Simulation summary

With r2SCAN, we obtain for ZrTi2Cu (Immm) a Ti quadrupolar coupling magnitude of 11.8 MHz, a highest nuclear quadrupole resonance frequency of titanium of 2.40 MHz, an electric field gradient Vzz at Cu of 1.08 ×10²¹ V/m², a Cu quadrupolar asymmetry parameter ηQ of 0.97, a Cu quadrupolar coupling magnitude of 5.73 MHz and a highest nuclear quadrupole resonance frequency of copper of 3.28 MHz.

Calculations on C18H26F12HgN2P2S2 (No. 2) with r2SCAN+rVV10 yield a Hg quadrupolar coupling magnitude of 711 MHz and a highest nuclear quadrupole resonance frequency of mercury of 359 MHz.

With r2SCAN, we obtain for Sr2AuGa3 (P-6m2) an Au quadrupolar coupling magnitude of 381 MHz and a highest nuclear quadrupole resonance frequency of gold of 191 MHz.

With r2SCAN, we obtain for VAuZn (No. 63) an Au quadrupolar coupling magnitude of 212 MHz and a highest nuclear quadrupole resonance frequency of gold of 112 MHz.

With r2SCAN, we obtain for V6Au (No. 148) an Au quadrupolar coupling magnitude of 49.4 MHz and a highest nuclear quadrupole resonance frequency of gold of 24.7 MHz.

Calculations on SrIrGe2 (Cmcm) with r2SCAN yield an Ir quadrupolar coupling magnitude of 133 MHz and a highest nuclear quadrupole resonance frequency of iridium of 75.2 MHz.

With r2SCAN, we obtain for BaHgCr2O8 (No. 148) a Hg quadrupolar coupling magnitude of 11.4 MHz and a highest nuclear quadrupole resonance frequency of mercury of 5.68 MHz.

With r2SCAN+rVV10, we obtain for MnAuInTe3 (No. 63) an Au quadrupolar coupling magnitude of 343 MHz and a highest nuclear quadrupole resonance frequency of gold of 172 MHz.

Calculations on La2AuC2 (No. 15) with r2SCAN yield an Au quadrupolar coupling magnitude of 154 MHz and a highest nuclear quadrupole resonance frequency of gold of 83.7 MHz.

With r2SCAN, we obtain for MgAu2F8 (No. 14) an Au quadrupolar coupling magnitude of 340 MHz and a highest nuclear quadrupole resonance frequency of gold of 170 MHz.

Calculations on LaYbOs2Si2 (No. 99) with r2SCAN yield an Os quadrupolar coupling magnitude of 465 MHz and a highest nuclear quadrupole resonance frequency of osmium of 234 MHz.

Calculations on Cs2RbHgCl5 (No. 36) with r2SCAN+rVV10 yield a Hg quadrupolar coupling magnitude of 93.9 MHz and a highest nuclear quadrupole resonance frequency of mercury of 47.6 MHz.

With r2SCAN, we obtain for Ba8CuIn2 (C2/m) an In quadrupolar coupling magnitude of 124 MHz and a highest nuclear quadrupole resonance frequency of indium of 19.2 MHz.

Calculations on CrRh4Ir (No. 65) with r2SCAN yield an Ir quadrupolar coupling magnitude of 125 MHz and a highest nuclear quadrupole resonance frequency of iridium of 63.5 MHz.

Calculations on Ca3Mg2Cu (No. 63) with r2SCAN yield a Cu quadrupolar coupling magnitude of 14.5 MHz and a highest nuclear quadrupole resonance frequency of copper of 7.28 MHz.

With r2SCAN+U, we obtain for MnIrAsO6 (No. 163) an Ir quadrupolar coupling magnitude of 19.8 MHz and a highest nuclear quadrupole resonance frequency of iridium of 9.88 MHz.